Simulation summary

At the r2SCAN+rVV10 level, C4H14Cl2N2O (space group C2/c, #15) shows a C 2p PDOS per atom integrated over occupied states of 2.9, a VBM-referenced center of mass of the occupied C 2p partial DOS of -5.02 eV, a H 1s PDOS per atom integrated over occupied states of 0.6, a VBM-referenced center of mass of the occupied H 1s partial DOS of -5.46 eV, an O 2p PDOS per atom integrated over occupied states of 5.0 and a VBM-referenced center of mass of the occupied O 2p partial DOS of -3.07 eV.